DFT results

1. ordered Mg0.125Zn0.875Se (space group F-43m), Ta at an interstitial site (Ta_i), chemically ordered alloy: HSE06 distance from the Ta atom to its nearest neighbour, Se (charge +3) 2.66 Å, distance from the Ta atom to its nearest neighbour, Se (charge +2) 2.76 Å, distance from the Ta atom to its nearest neighbour, Zn (charge +1) 2.52 Å